First-principles data

Within r2SCAN+rVV10, MgZnSnSb2Te (space group P3m1, no. 156) is found to have an incompressibility of 43 GPa.